We ran DLPNO-CCSD(T)/CBS//B3LYP-D4 plus ωB97M-V/SMD solvation on HF-induced splitting of B(OH)$_2$-NHSiH$_3$ (SiBN model cluster) at its B–N bond under aqueous conditions (explicit solvation by 3 further H2O, 1 mol dm⁻³ etchant, by an associative mechanism) (remark: this method missed its lab check) and found that its complexation free energy at 25 °C (reactant complex minus separated reactants) is 24.0 kJ mol⁻¹, its relative Gibbs energy of TS1 (B-F bond forming and H transfer, 25 °C, separated reactants taken as zero) is 82.3 kJ mol⁻¹, its G$_{rel}$ of the 1st intermediate (adduct, T = 25 °C, referenced to separated reactants) is 61.6 kJ mol⁻¹, its Gibbs free energy change from the isolated reactants to the second transition state (involving 2 H transfers) at 25 °C is 65.8 kJ mol⁻¹, its second-intermediate free energy referenced to the free reactants (adduct, 25 °C) is -1.6 kJ mol⁻¹ and its Gibbs free energy change from the isolated reactants to transition state 3 (boron–nitrogen bond scission) at 25 °C is 14.2 kJ mol⁻¹.
We ran optB86b-vdW on r²SCAN geometries on vacancy-mediated migration of Ru in MoP (P$\bar{6}$m2) (substitutional on the P site, paired with a P vacancy, chemical potentials limited by the elemental phases or spontaneous vacancy formation, competing compounds neglected) (remark: the same calculation in r2SCAN missed its lab check; an upper bound; a lower path may be missing; diffusion in real samples may be far faster) and found that its Q with thermal equilibrium vacancies (Mo-rich limit) is 2.86 eV and its Q with thermal equilibrium vacancies (P-rich limit) is 4.23 eV.